{"compound": "tetragonal Ag2GaBSe4", "space_group": "I-4, #82", "system": "(102) slab", "method": "r2SCAN meta-GGA", "surface energy [J/m2]": 0.33}